Simulation summary

Q: What does PBEsol on r²SCAN geometries give for vacancy-mediated migration of lanthanum in orthorhombic titanium disilicide in Cmcm (substituting for Si, with an Si vacancy partner, cell setting a < c < b) (remark: not checked against measurements)?
A: The vacancy–solute binding energy, positive for attraction is 2.48 eV.

Q: What does PBEsol give for one adsorbed P atom on an Ru(10-10) substrate?
A: The nearest Ru neighbor distance in the transition-state geometry of the most favorable hop is 2.24 Å, the height h at the TS of the most favorable hop, above the top atom of the clean surface is 1.37 Å, the Bader partial charge at the lowest-barrier hop's transition state is -0.15 e and the magnitude of the Hirshfeld atomic spin population N↑ − N↓ of the adatom at the easiest hop's saddle point is 0.00 μ_B.

Task: estimate the r²SCAN+rVV10 result for GaN:In (8.33 cat%), layered hexagonal structure with the layers fixed flat (epitaxially strained to the (0001) plane of the wurtzite phase at +2% biaxial strain, single Ga44In4N48 SQS).
Answer: CN_eff(Ga) 3.2, mean bond length of gallium atoms 1.885 Å, CN_eff(In) 3.9, mean bond length of indium atoms 2.101 Å, CN_eff(N) 3.1 and mean bond length of nitrogen atoms 1.893 Å

Q: What does optB86b-vdW give for a bilayer of GaSe-type Ga2SSe (S-Ga-Ga-Se from the bottom) in AbbA BccB stacking (stacking sequence read from the bottom up, capital letters denote anions) (remark: not checked against measurements)?
A: The VBM energy with the top-side vacuum level set to zero is -5.617 eV and the conduction-band minimum (CBM) measured from the upper-surface vacuum level is -3.946 eV.

Task: estimate the r²SCAN+rVV10 result for initially bare Ag(111), after adsorbing 3.5 O per nm² (0.86 nm² cell).
Answer: mean atoms-in-molecules (AIM) charge on added O attached to 3 Ag in an fcc hollow -0.91 e and average bond distance r(O–Ag) at the fcc adsorption site (added O coordinated by 3 Ag) 2.103 Å

Q: What does r2SCAN give for an O atom (bonded to 2 In and 1 Ga; 3.17 Å from the defect) at an O vacancy holding one H (charge -1; as H on metal; the missing O was bonded to 2 In and 2 Ga; nearest metals Ga at 2.3 Å, In at 2.3 Å, Ga at 2.5 Å, In at 2.7 Å and Ga at 2.8 Å) in a-InGaO (In:Ga = 1:1) (remark: such values missed their lab check; a learned potential made the glass; it may ionize in a larger cell; metals trap two of the electrons, and in HSE06 such forms are almost never as stable as charge +1)?
A: The C_Q(¹⁷O) is 4.82 MHz and the asymmetry parameter of the nuclear quadrupole interaction is 0.56.

Q: What does HSE06 give for HfO2 (polar orthorhombic, Pca2_1) co-doped with Al on 3.12% and Sc on 3.12% of cation sites, with charge-compensating vacancies on 1.56% of the O sublattice (zero stress, one Hf30AlScO63 special quasirandom structure (SQS))?
A: The average clamped static dielectric constant is 20.7, the low-frequency dielectric constant along [100], the long axis, at constant strain is 18.1, the static relative permittivity εr along the b axis at constant strain is 22.4 and the static dielectric tensor component ε33 at fixed strain, with 3 along the polar axis c is 21.7.

Task: estimate the LDA on r²SCAN+rVV10 geometries result for a shorted capacitor of wurtzite Al0.67Sc0.33N (0001) between Ti-ended TiN(111) electrodes (8 cation planes thick, ordered alloy with zigzag chains of the rarer cation, rock-salt TiN strained to fit the film, single domain, with Al in place of the metal of the electrode's first plane at its top interface, polarized away from the top interface) (remark: not checked against measurements; the electrode is strained by up to 5.6%; an interface reacted).
Answer: change of the top interface's conduction-band barrier relative to the unmodified interface -0.20 eV

Task: estimate the HSE06-D3(BJ)//r²SCAN+rVV10 result for the etch step *Al + *OH + HCl(g) + H2O(g) → *Al-Cl + H2O(g) + H2O(g) (HCl turning OH into H2O, with H2O as the proton's relay) on hydroxylated α-Al2O3(0001) with 5.1 terminal and 5.1 bridging OH per nm² (supercell cross-section 1.37 nm²) (remark: the saddle covers only a later part of the step).
Answer: computed thin-slab energy gap at the reaction saddle point, taking surface states into account 6.11 eV

Task: estimate the r²SCAN on HSE06 geometries result for a H_i-B_Ga pair in zinc-blende gallium(III) arsenide (charge 0, spin 1/2, about C3v symmetry, nucleus: Ga with 4 As at 2.43 to 2.45 Å, 2.43 Å from the atom with the most spin, mean of 3 alike) (remark: the isotropic part lacks core polarization; in a test radical the isotropic part was over 25% off the all-electron value).
Answer: isotropic hf interaction constant a of ⁶⁹Ga -43.3 MHz and b(⁶⁹Ga) (axial hf term, A∥ = a + 2b) 0.66 MHz

Task: estimate the G0W0@ωB97X-D3(BJ)//ωB97X-D3(BJ) result for gaseous Ru(CO)2(N2) (name: dicarbonyl(dinitrogen)ruthenium) (remark: not checked against measurements).
Answer: binding energy of the occupied level numbered 1 from the HOMO, degenerate sets counted once 7.1 eV, binding energy of the occupied level numbered 2 from the HOMO, degenerate sets counted once 8.4 eV, binding energy of the occupied level numbered 3 from the HOMO, degenerate sets counted once 9.6 eV, binding energy of the occupied level numbered 4 from the HOMO, degenerate sets counted once 14.6 eV, binding energy of the occupied level numbered 5 from the HOMO, degenerate sets counted once 15.0 eV and binding energy of the occupied level numbered 6 from the HOMO, degenerate sets counted once 15.4 eV

Q: What does r2SCAN give for an In atom (bonded to 6 O; 3.87 Å from the defect) (the higher in shift of 2 such) at an O vacancy with one H 5.5 Å away (charge +1; as H on metal; the missing O was bonded to 1 In and 2 Ga; the metals nearest to the vacant site are Ga at 1.8 Å, Ga at 2.1 Å, In at 2.3 Å, Ga at 2.8 Å and Ga at 3.3 Å) in amorphous In-Ga-Zn oxide (In:Ga:Zn = 2:3:1) (remark: not checked against measurements; a learned potential made the glass; without the cell's charged background, about 0.2 eV higher per unit of positive charge; with the core hole its sign may differ)?
A: The ΔEB(In 1s, initial state) with respect to the pristine-film In average is 0.56 eV and the change in the atom's initial-state In 1s binding energy on introducing the defect is 0.25 eV.

Q: What does r²SCAN ΔSCF on r²SCAN+rVV10 geometries give for a surface In atom (bonded to 4 O, and to 2 F of the adsorbate; 1.1 Å below the adsorbate-free surface's top heavy atom; one of 2 alike) beside reacted MoF6 (split into F5MoO (with O from the slab, on In) and F (on In)) on fluorinated bixbyite In2O3(111) slab with 3.4 bridge-site F atoms per nm² of surface (surface concentration Γ = 0.56 nm⁻²) (remark: its lab check passed, but had no case like this; other products may be lower)?
A: The EB(In 3d5/2) − EB(substrate In 3d5/2) is 0.42 eV, the In 3d5/2 initial-state shift vs. the substrate line is 0.21 eV and the In 3d5/2 final-state shift vs. the substrate line is 0.21 eV.

Q: What does r2SCAN give for lattice diffusion of B in Cu (remark: this method missed its lab check)?
A: The Arrhenius activation energy for diffusion, including any point-defect formation term is 0.96 eV.

Q: What does ωB97M-V/SMD//B3LYP-D4 give for the reaction in which H2O2 oxidizes the Si-Si bond of the silicon model cluster Si(SiH3)(OH)2-SiH3 in water (1 explicit waters beyond the reactants, c(etchant) = 1 mol/L, multistep oxidation) (remark: this method missed its lab check)?
A: The ΔG‡ at 25 °C (maximum rise in G from the reactants or any prior minimum) is 105.6 kJ mol⁻¹, the log10 of the per-bond transition state theory rate in s⁻¹ at 25 °C in 1 M etchant is -5.7 and the decimal logarithm of the second-order Eyring rate coefficient per bond in dm³ mol⁻¹ s⁻¹ at 25 °C and infinite dilution is -5.7.

Task: estimate the HSE06 result for a H_i-Hf_Al pair in rhombohedral lanthanum aluminum oxide (lowest-energy configuration for each charge state) (remark: rough, as the host's stress is far from linear; the supercell may bias an open shell's anisotropy; it may have changed its form; not checked against measurements).
Answer: strain-induced shift in formation energy under -2% in-plane biaxial strain on (001), q = +1, EF = E_VBM 918 meV and formation energy at +1% strain under [100] uniaxial stress relative to the unstrained crystal, charge state +1, energetically most favourable orientation, Fermi level at the valence band maximum -112 meV

Task: estimate the r²SCAN ΔSCF on r²SCAN+rVV10 geometries result for a C atom (bonded to H, N and C; one of 2 alike) of intact adsorbed pyridine on clean InP(110) surface (surface concentration Γ = 0.68 nm⁻²) (remark: not checked against measurements; less sure, as electrons probably drifted into a level that the hole pulls down).
Answer: C 1s CLS vs. C bound to H, N and another C in gas-phase C5H5N -0.27 eV and final-state (screening) part of the C 1s shift (relative to C bonded to H, N and C in gaseous pyridine) -1.87 eV

Task: estimate the r²SCAN+rVV10 result for the band of the bend of OH bonded to Ru and Si (mixed with the Si-O stretch of O bonded to Ru and Si; one mode per cell) at the reacting site after the step O-Ru(EtCp)* + N2H4 → O-Ru(NHNH2)* + EtCpH (earlier: Ru(EtCp)(dmpd) binds at O-H and loses dmpd as Hdmpd; dmpd = 2,4-dimethylpentadienyl) on α-cristobalite SiO2(101) with 4.9 single silanols per nm² (1.6 nm² cell) (remark: the product may have lower forms).
Answer: contribution of the assigned motion to the band 51 %

Task: estimate the DD-r²SCAN result for the point defect H_i in cubic magnesia in Fm-3m (M_tot = 0 μ_B at q = +1, M_tot = 1 μ_B at q = 0) (remark: one charge is never the lowest (negative U); other motions may carry the capture; one vibration describes it poorly; from an extrapolated curve; such barriers missed their lab check, and real ones can be far lower).
Answer: Marcus hole-capture barrier, q = 0 0.54 eV

Task: estimate the r²SCAN+rVV10 result for a Cl atom (in Cl3Ge; bonded to Ge) of reacted GeCl4 (split into Cl3Ge (on O and Zr) and Cl (on Zr)) on clean monoclinic ZrO2(-111) surface (surface concentration Γ = 0.75 nm⁻²) (remark: other products may be lower).
Answer: Cl–Ge bond length 2.10 Å and z coordinate relative to the highest non-hydrogen atom of the slab without adsorbate 3.3 Å

Task: estimate the r²SCAN ΔSCF result for an In atom (with a share of the trapped electrons; neighbours O at 2.09, 2.10 and 2.18 Å; nearest metal In at 2.81 Å; 2.47 Å from the defect) at an O vacancy holding one H (charge -1; as H on metal; the missing O was bonded to 3 In and 1 Zn; nearest metals Zn at 2.1 Å, In at 2.3 Å, In at 2.5 Å, In at 2.5 Å and In at 2.8 Å) in low-density a-InGaZnO4 (ρ = 5.53 g/cm³) (remark: not checked against measurements; a learned potential made the glass; it may ionize in a larger cell; metals trap two of the electrons, and in HSE06 such forms are almost never as stable as charge +1; without the cell's charged background, about 0.2 eV higher per unit of positive charge).
Answer: In 3d XPS binding energy shift vs. the mean over In atoms in the defect-free film -0.55 eV

Task: estimate the rev-vdW-DF2 result for Co(CO)3(NO)_ad → Co(CO)2(NO)_ad + CO_ad on Cl-precovered CoSi2(111) (Si-term., 8.1 Cl_ad/nm²) (cell cross-section 1.12 nm^2) (remark: this method missed its lab check on clean surfaces' barriers; the surface itself rearranges).
Answer: forward activation barrier from the adsorbed reactant 1.61 eV and transition-state energy referenced to the vapour-phase reactant 1.32 eV

Q: What does PBEsol give for diffusion of the pair of substitutional S and a vacancy on Si sites in bulk fluorite NiSi2 (remark: not checked against measurements)?
A: The Em is 1.40 eV.

Q: What does r2SCAN give for Be-doped Σ3 (112)[1-10] symmetric tilt grain boundary in bcc Mo (solute coverage of one atom per 0.73 nm²) (remark: not checked against measurements)?
A: The ΔE_seg,FS from substitutional bulk Mo, solute in as-cleaved position, negative if bound is -0.96 eV.